{"compound": "Si0.5Ge0.5(100)-(2×1), with one H on each dimer atom, then modified (added HF: 0.8 per nm²)", "system": "recoil ejection of H from the surface, kick along the outward normal to the H atom, which has 1 H-Ge bond to the surface and is outermost, 1.22 nm² cell at 0 K", "method": "r2SCAN", "hydrogen–germanium bond length to the surface before the kick [Å]": 1.54, "pre-kick Bader charge of the kicked H [e]": -0.26}